WC gives monoclinic Ag2In2Se3S (space group #7) (remark: doubtful: it includes the strain energy of another functional's geometry) an E_mix (ref. AgInS2 and AgInSe2, both Pna21) of -1.626 meV/atom.